Calculated properties

| compound | symmetry | system | method | remark | result |
|---|---|---|---|---|---|
| RuAg | P-6m2 | - | SCAN | - | DOS within ~0.2 eV of E_F 0.757 states/eV per atom; spin polarisation near the Fermi level -4.45 %; max. atomic spin moment m_s 1.201 μB |
| CNdRh₃ | Pm3̄m, cubic | under biaxial strain of +1.5% in the (001) plane, other dimensions fixed | GGA-PBE | doubtful | DOS within ~0.2 eV of E_F 4.533 states/eV per atom |
| PtS₆SnTa | P3m1, trigonal | under uniaxial strain of -2% in the [11̄00] direction | PBEsol+SOC | - | DOS within ~0.2 eV of E_F 0.226 states/eV per atom |
| Bi₂NiPd | P3̄m1, trigonal | - | WC | - | DOS within ~0.2 eV of E_F 0.607 states/eV per atom; average Fermi velocity 6.432 10⁵ m/s |
| ordered Sn₀.₅Ge₀.₅Pb₄ | R3m, rhombohedral | - | r²SCAN | - | DOS within ~0.2 eV of E_F 0.267 states/eV per atom |
| palladous oxide | P4₂/mmc, tetragonal | in the NiO lattice | GGA-PBEsol | - | DOS within ~0.2 eV of E_F 0.103 states/eV per atom |
| Mn2FeNi | P4mm | +1.5% uniaxial strain along [100] | GGA-PBEsol | doubtful | DOS within ~0.2 eV of E_F 1.133 states/eV per atom; average Fermi velocity 2.955 10⁵ m/s; spin polarisation near the Fermi level 19.58 %; max. atomic spin moment m_s 1.799 μB; strain energy 2.589 meV per atom; uniaxial stress (tension positive) 5.168 GPa |
| CoMoSi | F4̄3m, cubic | - | r²SCAN | - | DOS within ~0.2 eV of E_F 0.997 states/eV per atom; average Fermi velocity 2.012 10⁵ m/s; spin polarisation near the Fermi level 85.33 %; max. atomic spin moment m_s 0.516 μB |